1. a-InZnO (In:Zn = 1:2), Zn atom (bonded to 5 O; 3.71 Å from the defect) at an O vacancy holding two H (charge +2; as one H on metal and a hydroxyl; the missing O was bonded to 2 In and 2 Zn; nearest metals Zn at 1.9 Å, In at 2.0 Å, In at 2.3 Å, Zn at 3.0 Å and Zn at 3.5 Å): r2SCAN (remark: such values missed their lab check; a learned potential made the glass) ⁶⁷Zn C_Q 18.9 MHz, EFG asymmetry parameter η 0.76
2. wurtzite ZnO (P63mc), vacancy of Zn, charge 0, spin 1, about Cs symmetry, nucleus: Zn with 4 O at 1.94 to 2.00 Å, 2.0 Å from the atom with the most spin, mean of 2 alike, the higher in isotropic coupling's size of 2 such: HSE06 (remark: the isotropic part lacks core polarization) isotropic hyperfine coupling constant of ⁶⁷Zn -9.82 MHz, ⁶⁷Zn anisotropic hyperfine constant b (A∥ = a + 2b) -0.95 MHz
3. near-surface C diffusion into the Si-terminated IrSi(011) slab, axes b < a < c, 1.3 C atoms/nm², from its most stable site on the surface to that up to 2.15 Å deep: r2SCAN+rVV10 + harmonic transition-state theory on rescaled rev-vdW-DF2 geometries and vibrations (remark: not checked against measurements) log10 of the rate coefficient in 1/s at 200 °C -4.8, log10 of the rate coefficient in 1/s at 300 °C -1.7, log10 of the rate coefficient in 1/s at 400 °C 0.5
4. splitting of chemisorbed SiHBr into adsorbed SiBr and a hydrogen adatom on Si-terminated TaSi2(10-12): harmonic transition-state theory on r2SCAN+rVV10//rev-vdW-DF2 (remark: the same calculation in rev-vdW-DF2 missed its lab check on barriers) log10 of the reverse reaction rate per site in s⁻¹ at unit coverages and 300 °C 10.1